Relaxed structures from a DFT study of an adatom of Pt on free-standing monolayer 1T-ZrS2

They can include metastable forms and reference structures, such as a clean host or a free molecule. Learned potentials proposed many of the starting structures, and made any amorphous part.

A slab (PtS72Zr36, charge -1, net moment 1 μB), relaxed in r2SCAN+rVV10:
109
Lattice="22.0701 0 0 -11.035 19.1132 0 0 0 19" pbc="T T F"
S 5.539 1.075 7.691
S 9.215 1.066 7.687
S 1.939 1.152 7.66
S 3.687 4.269 7.711
S 7.374 4.266 7.69
S 11.064 4.261 7.718
S 1.808 7.423 7.75
S 5.521 7.446 7.701
S 9.215 7.462 7.729
S -0.028 10.604 7.749
S 3.666 10.623 7.733
S -5.537 13.791 7.748
S -1.854 13.79 7.732
S 1.831 13.806 7.737
S -3.68 16.979 7.704
S 0.009 16.982 7.723
S 12.903 1.062 7.754
S 14.741 4.252 7.787
S -1.859 7.406 7.809
S 16.579 7.421 7.812
S 12.898 7.454 7.76
S -3.685 10.602 7.777
S 7.366 10.634 7.76
S 14.715 10.631 7.786
S 11.039 10.664 7.802
S 5.525 13.832 7.801
S 12.838 13.836 7.834
S -7.392 16.975 7.764
S 3.707 16.99 7.798
S 16.654 1.001 7.947
S 20.141 1.062 7.91
S -0.069 4.202 7.872
S 18.454 4.202 7.911
S 9.177 13.855 7.905
S 10.92 16.968 7.944
S 7.414 17.055 8.029
Zr 0.162 0.076 8.986
Zr 7.389 0.006 9.125
Zr 5.553 3.2 9.145
Zr 9.215 3.195 9.128
Zr 7.371 6.38 9.145
Zr 3.749 0.015 9.172
Zr 11.054 0.001 9.157
Zr 12.883 3.187 9.194
Zr 16.558 3.166 9.243
Zr 1.9 3.27 9.183
Zr -0.015 6.357 9.235
Zr 3.695 6.409 9.159
Zr 11.047 6.378 9.171
Zr 14.728 6.371 9.231
Zr -1.848 9.544 9.233
Zr -5.512 9.552 9.234
Zr 1.823 9.556 9.173
Zr 5.514 9.563 9.166
Zr 9.201 9.558 9.207
Zr 12.88 9.562 9.218
Zr -3.681 12.74 9.199
Zr -0.008 12.738 9.176
Zr 3.661 12.741 9.182
Zr 7.334 12.72 9.25
Zr -7.36 12.751 9.225
Zr -5.512 15.931 9.156
Zr -1.839 15.925 9.157
Zr 1.828 15.933 9.197
Zr 14.735 0.015 9.25
Zr 18.396 6.336 9.299
Zr 11.035 12.742 9.305
Zr -9.188 15.947 9.304
Zr 5.481 15.931 9.289
Zr 20.244 3.088 9.48
Zr 9.127 15.864 9.489
Zr 7.422 19.069 9.645
S 3.746 2.149 10.599
S 7.38 2.129 10.575
S 11.018 2.126 10.599
S 1.896 5.342 10.65
S 5.539 5.319 10.587
S 9.196 5.307 10.594
S 12.856 5.312 10.637
S 3.68 8.501 10.611
S 7.346 8.485 10.611
S 11.033 8.485 10.64
S -1.839 11.696 10.646
S 1.825 11.675 10.622
S -3.674 14.883 10.611
S -0.021 14.865 10.618
S 1.787 18.043 10.644
S -9.15 18.137 10.613
S -5.481 18.067 10.603
S -1.844 18.057 10.587
S 14.667 2.137 10.682
S 16.524 5.327 10.71
S -3.679 8.519 10.694
S 0.017 8.509 10.655
S 14.709 8.504 10.668
S 5.473 11.645 10.65
S 9.179 11.646 10.696
S -5.512 11.697 10.659
S 12.896 11.674 10.698
S 3.622 14.836 10.667
S -7.315 14.89 10.671
S 0.188 2.262 10.817
S -1.813 5.347 10.761
S 7.243 14.757 10.782
S 11.091 14.852 10.784
S 5.365 18.004 10.8
S 18.275 2.227 10.881
Pt 20.861 0.449 11.129
S 8.685 17.634 11.34

A slab (PtS72Zr36, charge -1, net moment 1 μB), relaxed in HSE06:
109
Lattice="22.0655 0 0 -11.0328 19.1093 0 0 0 19" pbc="T T F"
S 9.194 7.431 7.746
S 5.496 1.048 7.801
S 9.194 1.049 7.78
S 12.891 1.048 7.801
S 3.648 4.23 7.809
S 7.347 4.236 7.766
S 11.042 4.236 7.766
S 14.74 4.229 7.81
S -1.839 7.416 7.836
S 1.817 7.421 7.802
S 5.503 7.429 7.766
S 12.885 7.429 7.766
S 16.571 7.42 7.802
S -3.673 10.613 7.796
S -0.005 10.613 7.796
S 3.667 10.622 7.78
S 7.35 10.629 7.765
S 11.037 10.629 7.765
S 14.721 10.622 7.78
S -5.517 13.807 7.795
S -1.839 13.801 7.789
S 1.839 13.807 7.795
S 5.514 13.825 7.801
S 9.194 13.835 7.809
S 12.873 13.825 7.801
S -7.369 16.994 7.835
S -3.683 16.983 7.795
S 0.005 16.983 7.795
S 3.691 16.994 7.835
S 1.803 1.045 7.886
S 16.584 1.045 7.884
S 20.227 1.062 7.902
S -0.032 4.225 7.885
S 18.42 4.225 7.885
S 7.358 17.024 7.884
S 11.03 17.026 7.885
Zr 7.352 0.006 9.226
Zr 11.036 0.006 9.227
Zr 5.504 3.185 9.224
Zr 9.194 3.187 9.194
Zr 12.884 3.184 9.224
Zr 3.671 6.359 9.224
Zr 7.351 6.367 9.181
Zr 11.037 6.367 9.181
Zr 14.717 6.358 9.225
Zr -1.839 9.55 9.239
Zr 1.843 9.549 9.227
Zr 16.545 9.548 9.227
Zr 5.518 9.553 9.194
Zr 9.194 9.559 9.181
Zr 12.87 9.553 9.194
Zr -3.68 12.738 9.224
Zr 0.002 12.738 9.224
Zr 3.685 12.739 9.226
Zr 11.026 12.75 9.223
Zr 14.703 12.739 9.226
Zr 7.361 12.75 9.223
Zr -5.521 15.927 9.238
Zr -1.839 15.927 9.223
Zr 1.842 15.927 9.238
Zr 3.674 0.006 9.28
Zr 14.715 0.005 9.28
Zr 1.819 3.174 9.283
Zr 16.57 3.172 9.283
Zr 0.003 6.364 9.281
Zr 18.385 6.363 9.281
Zr 5.523 15.926 9.279
Zr 9.194 15.947 9.282
Zr 12.864 15.925 9.278
Zr 0 0 9.392
Zr 18.39 0 9.389
Zr -1.838 3.183 9.39
S 7.368 2.129 10.647
S 11.02 2.129 10.647
S 5.531 5.316 10.648
S 9.194 5.314 10.619
S 12.857 5.316 10.649
S 3.689 8.501 10.647
S 7.36 8.49 10.619
S 11.027 8.49 10.619
S 14.699 8.501 10.648
S 5.515 11.664 10.647
S 9.194 11.661 10.647
S 12.873 11.664 10.647
S 3.719 2.126 10.696
S 14.67 2.125 10.696
S 1.862 5.342 10.697
S 16.526 5.341 10.697
S -3.683 8.515 10.682
S 0.005 8.515 10.682
S -5.517 11.678 10.658
S -1.839 11.685 10.662
S 1.839 11.678 10.658
S -7.339 14.847 10.68
S 3.661 14.847 10.68
S 7.337 14.826 10.695
S 11.051 14.826 10.695
S -3.671 14.859 10.662
S -0.007 14.859 10.661
S -5.495 18.041 10.681
S -1.839 18.047 10.658
S 1.817 18.041 10.681
S -1.839 5.346 10.764
S -9.161 18.028 10.763
S 5.483 18.028 10.763
S 0.154 2.214 10.878
S 18.236 2.21 10.876
S 9.192 17.87 10.876
Pt 20.23 1.061 11.254

A slab (PtS72Zr36, charge -2), relaxed in r2SCAN+rVV10:
109
Lattice="22.0701 0 0 -11.035 19.1132 0 0 0 19" pbc="T T F"
S 5.499 1.048 7.824
S 9.195 1.05 7.811
S 12.891 1.048 7.824
S 3.649 4.23 7.843
S 7.349 4.236 7.795
S 11.042 4.236 7.794
S 14.743 4.23 7.842
S 1.818 7.424 7.824
S 5.504 7.432 7.795
S 9.195 7.432 7.765
S 12.887 7.432 7.794
S 16.573 7.424 7.824
S -3.674 10.615 7.826
S -0.004 10.615 7.826
S 3.668 10.624 7.811
S 7.35 10.63 7.794
S 11.041 10.63 7.794
S 14.724 10.624 7.81
S -5.518 13.808 7.826
S -1.839 13.804 7.816
S 1.84 13.808 7.826
S 5.514 13.825 7.824
S 9.195 13.839 7.842
S 12.877 13.826 7.824
S -3.683 16.988 7.826
S 0.004 16.987 7.826
S 1.81 1.052 7.913
S 16.581 1.052 7.913
S 20.23 1.061 7.909
S -0.022 4.226 7.913
S 18.415 4.226 7.912
S -1.839 7.418 7.865
S -7.369 16.996 7.866
S 3.691 16.996 7.865
S 7.364 17.019 7.913
S 11.029 17.02 7.913
Zr 9.196 3.188 9.232
Zr 7.353 6.369 9.218
Zr 11.039 6.368 9.217
Zr 5.52 9.555 9.232
Zr 9.196 9.561 9.217
Zr 12.871 9.554 9.231
Zr 3.678 0.007 9.319
Zr 7.353 0.009 9.269
Zr 11.039 0.009 9.268
Zr 14.715 0.004 9.318
Zr 1.818 3.173 9.339
Zr 5.504 3.188 9.261
Zr 12.888 3.187 9.261
Zr 16.574 3.172 9.338
Zr 0.005 6.367 9.318
Zr 3.674 6.358 9.261
Zr 14.719 6.357 9.261
Zr 18.389 6.366 9.318
Zr 1.846 9.549 9.268
Zr 16.546 9.547 9.267
Zr -1.84 9.552 9.275
Zr -3.682 12.74 9.263
Zr 0.003 12.739 9.263
Zr 3.689 12.742 9.268
Zr 14.703 12.74 9.268
Zr 7.364 12.753 9.261
Zr 11.026 12.752 9.261
Zr -5.522 15.929 9.275
Zr -1.84 15.932 9.263
Zr 1.841 15.929 9.275
Zr 5.522 15.927 9.318
Zr 12.869 15.927 9.318
Zr 9.195 15.95 9.339
Zr -1.839 3.194 9.406
Zr -11.027 19.108 9.407
Zr 7.35 19.109 9.406
S 3.722 2.121 10.747
S 7.371 2.13 10.697
S 11.02 2.13 10.696
S 14.669 2.122 10.747
S 1.859 5.348 10.747
S 5.533 5.318 10.703
S 9.196 5.314 10.665
S 12.859 5.317 10.702
S 16.531 5.348 10.746
S -3.682 8.517 10.728
S 0.003 8.517 10.728
S 3.691 8.504 10.697
S 7.362 8.492 10.665
S 11.03 8.491 10.665
S 14.7 8.504 10.695
S -5.517 11.68 10.712
S -1.839 11.687 10.709
S 1.838 11.68 10.712
S 5.516 11.664 10.696
S 9.196 11.662 10.702
S 12.875 11.664 10.695
S 7.333 14.828 10.747
S 11.058 14.827 10.747
S -7.339 14.851 10.728
S -3.672 14.862 10.71
S -0.006 14.862 10.71
S 3.66 14.851 10.728
S -5.497 18.043 10.728
S 1.818 18.043 10.728
S -1.84 18.05 10.713
S -1.84 5.342 10.812
S -9.167 18.034 10.812
S 5.487 18.033 10.812
S 0.161 2.216 10.935
S 18.231 2.216 10.935
S 9.194 17.865 10.935
Pt 20.231 1.062 11.235

A slab (PtS72Zr36, charge -2, net moment 2 μB), relaxed in r2SCAN+rVV10:
109
Lattice="22.0701 0 0 -11.035 19.1132 0 0 0 19" pbc="T T F"
S 5.499 1.049 7.817
S 9.196 1.048 7.792
S 12.891 1.049 7.816
S 3.653 4.232 7.819
S 7.349 4.237 7.78
S 11.044 4.236 7.777
S 14.742 4.231 7.826
S -1.838 7.421 7.844
S 1.819 7.425 7.815
S 5.506 7.432 7.775
S 9.196 7.433 7.758
S 12.889 7.432 7.777
S 16.572 7.426 7.816
S -3.674 10.617 7.816
S -0.005 10.617 7.809
S 3.667 10.625 7.796
S 7.353 10.63 7.776
S 11.041 10.631 7.78
S 14.726 10.626 7.793
S -5.515 13.81 7.809
S -1.841 13.805 7.811
S 1.838 13.809 7.809
S 5.514 13.827 7.814
S 9.197 13.834 7.818
S 12.877 13.827 7.817
S -3.682 16.986 7.81
S 0.003 16.987 7.815
S 3.69 16.995 7.845
S 1.812 1.049 7.887
S 16.583 1.049 7.888
S 20.229 1.064 7.895
S -0.024 4.227 7.892
S 18.418 4.227 7.889
S -7.369 16.997 7.852
S 7.363 17.022 7.891
S 11.033 17.02 7.888
Zr 5.511 3.184 9.248
Zr 9.195 3.185 9.217
Zr 12.882 3.184 9.247
Zr 3.677 6.363 9.246
Zr 7.355 6.37 9.205
Zr 11.039 6.37 9.205
Zr 14.718 6.366 9.247
Zr 5.52 9.556 9.218
Zr 9.196 9.56 9.205
Zr 12.874 9.559 9.218
Zr 7.363 12.748 9.246
Zr 11.033 12.75 9.248
Zr 3.682 0.003 9.303
Zr 7.355 0.001 9.254
Zr 11.037 0.002 9.253
Zr 14.713 -0.001 9.3
Zr 1.83 3.179 9.307
Zr 16.566 3.178 9.306
Zr -3.679 6.372 9.3
Zr 0.007 6.373 9.3
Zr -1.838 9.557 9.265
Zr 1.844 9.554 9.253
Zr 16.552 9.554 9.254
Zr -7.358 12.743 9.254
Zr -3.679 12.743 9.256
Zr 0.003 12.741 9.254
Zr 3.684 12.741 9.253
Zr -5.519 15.929 9.266
Zr -1.84 15.928 9.256
Zr 1.84 15.927 9.265
Zr 5.52 15.922 9.3
Zr 9.198 15.94 9.307
Zr 12.874 15.923 9.303
Zr -1.834 3.193 9.382
Zr -11.024 19.107 9.381
Zr 7.353 19.105 9.381
S 3.723 2.126 10.728
S 7.373 2.129 10.685
S 11.025 2.13 10.681
S 14.675 2.125 10.728
S 1.865 5.344 10.73
S 5.536 5.317 10.68
S 9.198 5.314 10.654
S 12.862 5.317 10.68
S 16.533 5.342 10.728
S -3.681 8.514 10.72
S 0.009 8.513 10.715
S 3.693 8.502 10.685
S 7.364 8.491 10.651
S 11.032 8.491 10.654
S 14.703 8.501 10.681
S -5.516 11.678 10.698
S -1.837 11.685 10.707
S 1.844 11.678 10.696
S 5.518 11.664 10.685
S 9.198 11.661 10.68
S 12.877 11.664 10.686
S 3.668 14.849 10.715
S 7.34 14.826 10.73
S 11.056 14.826 10.728
S -7.34 14.85 10.723
S -3.669 14.861 10.702
S -0.003 14.862 10.706
S -5.495 18.045 10.724
S 1.822 18.044 10.721
S -1.836 18.051 10.698
S -1.836 5.338 10.782
S -9.168 18.036 10.785
S 5.495 18.034 10.782
S 0.156 2.213 10.903
S 18.246 2.208 10.895
S 9.197 17.871 10.903
Pt 20.237 1.057 11.242

A slab (PtS72Zr36, charge -2), relaxed in HSE06:
109
Lattice="22.0655 0 0 -11.0328 19.1093 0 0 0 19" pbc="T T F"
S 5.495 1.044 7.829
S 9.194 1.047 7.811
S 12.893 1.045 7.828
S 3.641 4.225 7.84
S 7.346 4.233 7.79
S 11.042 4.233 7.79
S 14.748 4.226 7.841
S 1.814 7.422 7.829
S 5.5 7.431 7.79
S 9.195 7.431 7.76
S 12.889 7.43 7.791
S 16.575 7.422 7.83
S -3.673 10.615 7.832
S -0.005 10.614 7.831
S 3.665 10.624 7.81
S 7.348 10.631 7.79
S 11.041 10.631 7.791
S 14.723 10.624 7.812
S -5.516 13.807 7.832
S -1.839 13.801 7.826
S 1.838 13.807 7.83
S 5.513 13.828 7.828
S 9.195 13.843 7.84
S 12.876 13.828 7.83
S -3.682 16.983 7.832
S 0.004 16.983 7.83
S 1.807 1.046 7.924
S 16.583 1.047 7.924
S 20.228 1.062 7.93
S -0.03 4.226 7.925
S 18.419 4.226 7.925
S -1.839 7.418 7.872
S -7.367 16.993 7.873
S 3.69 16.993 7.87
S 7.36 17.022 7.924
S 11.031 17.022 7.925
Zr 9.194 3.187 9.219
Zr 3.665 6.347 9.25
Zr 7.348 6.366 9.199
Zr 11.041 6.365 9.199
Zr 5.518 9.554 9.219
Zr 9.194 9.563 9.199
Zr 12.87 9.554 9.22
Zr 7.369 12.762 9.25
Zr 3.664 0.006 9.319
Zr 7.347 0.012 9.264
Zr 11.042 0.012 9.263
Zr 14.725 0.007 9.317
Zr 1.795 3.16 9.342
Zr 5.49 3.186 9.25
Zr 12.899 3.185 9.25
Zr 16.594 3.16 9.343
Zr 14.724 6.346 9.251
Zr -0.002 6.355 9.318
Zr 18.39 6.355 9.319
Zr -1.839 9.548 9.277
Zr 1.845 9.542 9.263
Zr 16.543 9.541 9.265
Zr -3.683 12.737 9.262
Zr 0.006 12.737 9.261
Zr 3.692 12.741 9.263
Zr 14.696 12.741 9.265
Zr 11.019 12.762 9.251
Zr -5.522 15.928 9.277
Zr -1.838 15.931 9.261
Zr 1.845 15.928 9.275
Zr 5.529 15.933 9.317
Zr 12.86 15.933 9.319
Zr 9.195 15.974 9.342
Zr 18.394 0.003 9.434
Zr 22.061 0.003 9.435
Zr 20.227 3.179 9.436
S 9.194 5.316 10.641
S 7.362 8.489 10.641
S 11.026 8.489 10.641
S 3.723 2.121 10.737
S 7.369 2.133 10.678
S 11.02 2.132 10.678
S 14.665 2.119 10.737
S 1.859 5.35 10.736
S 5.532 5.318 10.68
S 12.856 5.317 10.68
S 16.53 5.349 10.738
S -3.682 8.518 10.719
S 0.006 8.518 10.718
S 3.692 8.5 10.678
S 14.696 8.5 10.679
S -5.517 11.677 10.697
S -1.838 11.686 10.701
S 1.841 11.677 10.695
S 5.517 11.662 10.678
S 9.194 11.66 10.68
S 12.87 11.662 10.679
S -7.336 14.846 10.719
S 3.659 14.846 10.717
S 7.329 14.825 10.736
S 11.058 14.825 10.737
S -3.67 14.859 10.701
S -0.006 14.859 10.7
S -5.492 18.041 10.719
S -1.838 18.05 10.696
S 1.816 18.04 10.717
S -1.838 5.354 10.818
S -9.154 18.025 10.818
S 5.477 18.025 10.816
S 0.172 2.223 10.952
S 18.217 2.223 10.952
S 9.195 17.85 10.95
Pt 20.228 1.062 11.24

A slab (PtS72Zr36, charge +2, net moment 2 μB), relaxed in HSE06:
109
Lattice="22.0655 0 0 -11.0328 19.1093 0 0 0 19" pbc="T T F"
S 1.824 1.062 7.796
S 5.512 1.08 7.823
S 9.192 1.08 7.818
S 12.872 1.08 7.822
S 16.562 1.062 7.795
S 20.225 1.062 7.801
S -0.009 4.236 7.795
S 18.393 4.235 7.794
S 3.71 4.267 7.798
S 14.674 4.268 7.798
S -1.84 7.421 7.801
S 1.851 7.421 7.819
S 16.533 7.422 7.82
S -3.683 10.612 7.793
S 0.001 10.612 7.791
S 3.691 10.609 7.814
S 7.363 10.613 7.85
S 14.693 10.609 7.817
S -5.525 13.803 7.794
S -1.841 13.803 7.787
S 1.844 13.803 7.792
S 5.532 13.797 7.819
S 9.193 13.764 7.798
S 12.853 13.796 7.822
S -7.367 16.993 7.805
S -3.683 16.993 7.795
S 0.002 16.993 7.794
S 3.686 16.993 7.802
S 7.36 17 7.796
S 11.025 16.999 7.797
S 7.353 4.257 7.852
S 11.031 4.257 7.852
S 5.523 7.427 7.85
S 9.193 7.433 7.871
S 12.861 7.427 7.852
S 11.022 10.614 7.851
Zr 1.935 3.242 9.147
Zr 16.448 3.243 9.146
Zr 9.192 15.812 9.148
Zr -1.841 3.241 9.165
Zr -3.685 6.404 9.239
Zr 0.006 6.404 9.24
Zr -5.514 9.57 9.228
Zr -1.84 9.567 9.221
Zr 1.834 9.57 9.226
Zr -7.342 12.737 9.229
Zr -3.674 12.743 9.221
Zr -0.006 12.743 9.22
Zr 3.662 12.737 9.226
Zr -9.17 15.905 9.243
Zr -5.508 15.92 9.224
Zr -1.84 15.92 9.222
Zr 1.827 15.92 9.222
Zr 5.49 15.904 9.241
Zr -10.987 19.084 9.167
Zr -7.325 19.1 9.243
Zr -3.669 19.1 9.23
Zr -0.013 19.1 9.23
Zr 3.644 19.099 9.241
Zr 7.306 19.084 9.167
Zr 5.555 3.182 9.296
Zr 9.191 3.19 9.273
Zr 12.828 3.18 9.295
Zr 3.692 6.409 9.294
Zr 7.362 6.376 9.306
Zr 11.025 6.375 9.308
Zr 14.694 6.409 9.295
Zr 9.193 9.549 9.307
Zr 5.519 9.554 9.27
Zr 12.866 9.553 9.272
Zr 7.328 12.708 9.293
Zr 11.058 12.709 9.296
S 3.643 2.132 10.66
S 7.355 2.104 10.702
S 11.029 2.104 10.702
S 14.742 2.131 10.659
S -1.841 5.277 10.658
S 1.827 5.278 10.659
S 5.504 5.304 10.716
S 9.192 5.297 10.727
S 12.88 5.303 10.716
S 16.558 5.277 10.658
S -3.673 8.491 10.667
S -0.007 8.492 10.666
S 3.659 8.507 10.699
S 7.342 8.501 10.726
S 11.042 8.501 10.727
S 14.726 8.506 10.701
S -5.511 11.683 10.663
S -1.84 11.678 10.654
S 1.831 11.682 10.66
S 5.496 11.688 10.699
S 9.191 11.691 10.715
S 12.888 11.688 10.702
S -7.356 14.87 10.669
S -3.679 14.864 10.655
S 0 14.864 10.654
S 3.675 14.869 10.667
S 7.375 14.888 10.659
S 11.008 14.889 10.661
S -5.523 18.045 10.67
S -1.84 18.041 10.664
S 1.843 18.045 10.668
S -9.224 18.065 10.661
S 5.543 18.065 10.66
S 0.094 2.18 10.804
S 18.291 2.18 10.804
S 9.193 17.939 10.805
Pt 20.226 1.063 11.213

A slab (PtS72Zr36, charge +1, net moment 1 μB), relaxed in HSE06:
109
Lattice="22.0655 0 0 -11.0328 19.1093 0 0 0 19" pbc="T T F"
S 1.808 1.088 7.827
S 5.502 1.089 7.778
S 9.192 1.091 7.757
S 12.879 1.095 7.775
S 16.574 1.078 7.809
S 20.236 1.097 7.839
S -0.018 4.252 7.826
S 3.686 4.281 7.767
S 7.357 4.279 7.761
S 11.046 4.281 7.773
S 14.721 4.275 7.79
S 18.413 4.256 7.839
S -1.845 7.443 7.808
S 16.557 7.445 7.813
S 1.829 7.45 7.777
S 5.52 7.462 7.76
S 9.206 7.469 7.775
S 12.889 7.458 7.794
S -3.681 10.639 7.785
S -0.011 10.639 7.768
S 3.676 10.646 7.756
S 14.711 10.647 7.792
S 7.366 10.657 7.773
S 11.038 10.664 7.794
S -5.525 13.833 7.785
S -1.848 13.827 7.766
S 1.834 13.832 7.759
S 5.524 13.837 7.775
S 9.198 13.841 7.79
S 12.861 13.846 7.814
S -7.375 17.021 7.809
S -3.689 17.011 7.768
S -0.002 17.012 7.759
S 3.683 17.02 7.778
S 7.356 17.045 7.809
S 11.028 17.048 7.839
Zr 3.7 0.029 9.238
Zr 7.364 0.025 9.189
Zr 11.028 0.021 9.186
Zr 14.696 0.022 9.217
Zr 5.546 3.214 9.213
Zr 9.197 3.217 9.186
Zr 12.85 3.204 9.228
Zr 16.499 3.229 9.189
Zr 1.904 3.253 9.186
Zr 0.01 6.42 9.238
Zr 3.692 6.425 9.212
Zr 7.363 6.405 9.198
Zr 11.032 6.401 9.216
Zr -5.514 9.592 9.221
Zr -1.838 9.588 9.214
Zr 1.839 9.594 9.188
Zr 5.52 9.586 9.185
Zr 9.194 9.584 9.216
Zr 12.869 9.583 9.22
Zr -7.349 12.77 9.221
Zr -3.676 12.771 9.211
Zr -0.005 12.77 9.195
Zr 3.667 12.771 9.185
Zr 7.334 12.756 9.229
Zr 5.502 15.946 9.216
Zr 9.18 15.902 9.188
Zr -5.514 15.954 9.215
Zr -1.841 15.951 9.195
Zr 1.832 15.951 9.196
Zr 0.026 0.02 9.261
Zr 18.371 0.021 9.268
Zr -1.834 3.244 9.26
Zr -3.682 6.413 9.262
Zr 14.705 6.416 9.258
Zr 11.045 12.756 9.259
Zr -9.186 15.945 9.262
S 11.02 2.143 10.634
S 3.703 2.169 10.646
S 7.367 2.151 10.63
S 14.697 2.151 10.646
S 5.526 5.345 10.631
S 9.192 5.333 10.632
S 1.864 5.352 10.646
S 0.01 8.533 10.649
S 3.681 8.536 10.629
S 7.349 8.525 10.632
S 11.032 8.523 10.648
S -1.835 11.711 10.64
S 1.838 11.708 10.624
S 5.501 11.703 10.634
S -3.673 14.895 10.64
S -0.004 14.891 10.628
S 3.667 14.886 10.634
S 7.348 14.884 10.647
S -5.503 18.081 10.65
S -1.84 18.077 10.625
S 1.827 18.072 10.634
S -1.827 5.336 10.693
S 12.864 5.332 10.655
S 16.544 5.317 10.668
S -3.674 8.532 10.668
S 14.711 8.53 10.666
S -5.513 11.71 10.652
S 9.184 11.705 10.656
S 12.878 11.705 10.666
S -7.346 14.892 10.668
S 11.011 14.9 10.669
S -9.19 18.089 10.694
S 5.5 18.069 10.671
S 18.278 2.164 10.784
S 9.149 17.98 10.783
S 0.192 2.264 10.862
Pt 20.324 1.15 11.244

A slab (PtS72Zr36, charge +2), relaxed in rev-vdW-DF2:
109
Lattice="21.9866 0 0 -10.9933 19.041 0 0 0 19" pbc="T T F"
S 0.232 4.335 7.718
S 18.09 4.334 7.713
S 20.155 0.944 7.836
S 5.511 1.066 7.925
S 9.161 1.083 7.925
S 12.812 1.066 7.925
S 3.784 4.336 7.944
S 14.537 4.335 7.941
S 1.83 1.087 7.955
S 16.493 1.086 7.954
S 7.367 4.32 7.988
S 10.954 4.319 7.987
S 16.455 7.436 8.05
S -1.832 13.695 8.047
S -7.37 16.891 8.02
S -3.675 16.881 7.971
S 0.012 16.881 7.972
S 3.706 16.89 8.022
S -1.83 7.335 8.093
S 1.865 7.434 8.059
S 5.537 7.485 8.098
S 9.16 7.491 8.13
S 12.784 7.485 8.094
S -3.679 10.544 8.098
S 0.016 10.543 8.101
S 14.646 10.572 8.147
S -5.512 13.716 8.072
S 1.848 13.715 8.076
S 9.16 13.652 8.123
S 3.676 10.571 8.153
S 7.347 10.62 8.216
S 10.973 10.62 8.213
S 5.533 13.736 8.176
S 12.788 13.737 8.172
S 7.392 17.018 8.22
S 10.93 17.018 8.219
Zr -1.833 3.338 8.501
Zr 2.005 3.206 9.307
Zr 16.317 3.206 9.305
Zr 5.579 3.184 9.387
Zr 9.161 3.179 9.419
Zr 12.743 3.184 9.387
Zr 18.209 6.361 9.442
Zr 9.161 15.65 9.415
Zr -1.832 15.858 9.434
Zr -7.27 19.03 9.397
Zr -3.645 19.028 9.356
Zr -0.02 19.028 9.357
Zr 3.606 19.03 9.398
Zr 0.055 0.195 9.531
Zr 18.267 0.195 9.533
Zr 0.112 6.36 9.454
Zr 3.73 6.372 9.513
Zr 7.356 6.37 9.548
Zr 10.966 6.37 9.547
Zr 14.592 6.372 9.508
Zr -1.832 9.491 9.505
Zr -3.653 12.686 9.532
Zr -0.011 12.686 9.535
Zr -5.494 15.859 9.469
Zr 1.829 15.859 9.471
Zr 5.495 9.519 9.625
Zr 12.827 9.519 9.621
Zr -5.516 9.555 9.589
Zr 1.851 9.555 9.595
Zr -7.326 12.734 9.565
Zr 3.661 12.734 9.57
Zr -9.182 15.924 9.566
Zr 5.517 15.924 9.569
Zr 9.161 9.537 9.686
Zr 7.271 12.652 9.723
Zr 11.051 12.652 9.72
S -1.834 4.762 10.611
S 3.728 2.142 10.815
S 7.344 2.095 10.848
S 10.978 2.095 10.848
S 14.595 2.143 10.814
S -1.832 18 10.841
S 5.511 5.248 10.933
S 12.812 5.249 10.931
S 1.859 5.264 10.878
S 16.466 5.266 10.871
S -3.655 14.833 10.925
S -0.01 14.834 10.927
S -5.474 18.02 10.864
S 1.81 18.021 10.865
S -9.105 18.063 10.924
S 5.441 18.064 10.925
Pt 20.155 2.31 11.002
S 9.162 5.248 10.959
S -3.653 8.359 10.959
S -0.014 8.361 10.965
S 3.659 8.435 11.032
S 14.664 8.435 11.027
S -5.475 11.64 11.016
S -1.833 11.599 10.976
S 1.809 11.64 11.021
S -7.305 14.855 10.984
S 3.64 14.856 10.988
S 7.38 14.89 11.032
S 10.943 14.89 11.03
S 0.495 2.161 11.109
S 17.828 2.163 11.108
S 7.315 8.434 11.071
S 11.008 8.434 11.069
S 9.162 11.649 11.136
S 5.449 11.65 11.103
S 12.874 11.651 11.099
S 9.161 18.978 11.287
